First-principles data

Crystal, Symmetry, System, Functional, Remark, Result
Co₅Fe₄Mn, P2/m, -, r2SCAN+rVV10, -, DOS near E_F (about ±0.2 eV) 0.861 states/eV per atom; spin polarisation near the Fermi level -59.33 %; largest on-site spin moment 2.897 Bohr magnetons
Sn₂Cu₃Ag₃, Pmm2, +3% [010]/[001] shear strain, revPBE, -, DOS near E_F (about ±0.2 eV) 0.281 states/eV per atom
Pb2CrReO6, Fm-3m, -, PBE, doubtful, DOS near E_F (about ±0.2 eV) 0.239 states/eV per atom; spin polarisation near the Fermi level -99.71 %; largest on-site spin moment 2.014 Bohr magnetons
NiRu₃, Pmmm, +1% equibiaxial strain in (001), PBE, -, DOS near E_F (about ±0.2 eV) 1.214 states/eV per atom; average band velocity magnitude at E_F 3.767 10⁵ m/s; total energy per atom referenced to zero strain 4.523 meV atom⁻¹; mean in-plane stress σ_∥ (positive = tensile) 5.382 GPa